DFT results

DFT-PBEsol run on structurally amorphous Ni3Al, melt-quench structure, spins initialised parallel (remark: a learned potential made the glass) finished: minimum Al–Al pair distance r_min = 2.57 angstrom, shortest Al–Ni distance = 2.25 angstrom, minimum Ni–Ni pair distance r_min = 2.22 angstrom